Computed values

r2SCAN meta-GGA run on Sr2Rh3Ge2 in Pmma finished: unscreened plasma energy of free electrons = 2.49 eV, least unscreened plasma energy over polarisations = 2.22 eV, lowest plasmon = 12.35 eV, plasmonic quality −ε1/ε2 at 633 nm = 0.07, sunlight absorbed by an opaque piece = 46 %, daylight through a 10 nm film = 29 %
r2SCAN+rVV10 run on RbCeBeSe₄ in #11 finished: nearest neighbours (Be–Se) = 2.16 Å, nearest neighbours (Ce–Se) = 2.79 Å, nearest neighbours (Rb–Se) = 3.29 Å
r2SCAN meta-GGA run on La₂AgGa₂ in #12 finished: electrons per atom (filled shells, La 5d) = 2.1, band centre from the Fermi level (filled shells, La 5d) = -1.78 eV, electrons per atom (filled shells, La 4f) = 0.1, band centre from the Fermi level (filled shells, La 4f) = -1.19 eV, electrons per atom (filled shells, Ag 4d) = 9.7, band centre from the Fermi level (filled shells, Ag 4d) = -5.10 eV
r2SCAN meta-GGA run on NaCdIn₂ in #63 finished: width of hyperbolic range = 0.00 eV, mean interband ε2 from 800 to 2500 nm = 41
r2SCAN+rVV10 run on Cs₂PaSI₅ in #107 finished: electron density of states mass = 26 m_e, effective density of conduction states at 300 K = 3.4e+21 per cm³, distance to the next conduction band = 0.08 eV, hole mass = 1.4 m_e, hole density of states mass = 4.2 m_e, effective density of valence states at 300 K = 2.2e+20 per cm³
r2SCAN meta-GGA run on BiInO₄ in #65 finished: states at Fermi level with spin-orbit coupling = 0.014 per eV per atom
r2SCAN+U shifted to the HSE06 gap run on BiCu₃Cr₄O₁₂ in #204 finished: direct absorption at 589 nm = 39 per μm, efficiency of an ideal solar cell 0.5 μm thick by direct absorption = 26.0 %
GW (G₀W₀@r2SCAN) run on In(TeO₃)F in #14 finished: computed least direct gap = 5.72 eV, quasiparticle weight at valence top = 0.78, quasiparticle weight at conduction bottom = 0.82, computed band gap with spin-orbit coupling = 5.58 eV, computed least direct gap with spin-orbit coupling = 5.68 eV
r2SCAN+rVV10 shifted to the HSE06 gap run on Rb₄K₃O₂I₃ in #71 finished: computed onset above band gap = 0.35 eV, onset of direct absorption at 10 per μm = 4.92 eV, direct absorption at 589 nm = 0.19 per μm, efficiency of an ideal solar cell 0.5 μm thick by direct absorption = 12.6 %
r2SCAN meta-GGA run on YScAg₂ in #225 finished: energy of formation = -0.28 eV/atom
r2SCAN meta-GGA run on Ba₁₂Pd₆Ag in #204 finished: site moments (Ba) = 0.04 μB
r2SCAN+rVV10 run on Cs3Ce2AcTe6 in C2/m finished: electron mass (along a) = 22 m_e, electron mass (along b) = 22 m_e